- BeCN2 (I-42d): r2SCAN meta-GGA thermal pressure coefficient along the a axis at 300 K 1.5 MPa/K, temperature derivative of thermal pressure in the b direction at 300 K 1.5 MPa/K, temperature derivative of thermal pressure in the c direction at 300 K 0.79 MPa/K
- Zn4OF6 (P42/nmc), electrons: r²SCAN + SOC thermopower at 900 K for a doping level of 1e+18 cm⁻³ -519 μV K⁻¹, thermopower at 900 K for a doping level of 1e+19 cm⁻³ -323 μV K⁻¹, thermopower at 900 K for a doping level of 1e+20 cm⁻³ -144 μV K⁻¹
- LaAlH6 (R-3m), holes: HSE06 + SOC maximum power factor divided by relaxation time at 300 K 16 ×10¹⁰ W/(m K² s), maximum power factor divided by relaxation time at 600 K 45 ×10¹⁰ W/(m K² s), maximum power factor divided by relaxation time at 900 K 88 ×10¹⁰ W/(m K² s)
- Ag2GaS3 (Cc), at 300 K: r2SCAN meta-GGA (remark: metallic, and in good metals electrons carry most of the heat; the lattice part leaves out scattering by electrons, so may be too high) κL along a in a single 100 nm grain 0.78 W/(m K), single-grain lattice thermal conductivity κl (b axis, 100 nm grain) 0.77 W/(m K), κL ∥ c (within one 100 nm grain) 0.99 W/(m K)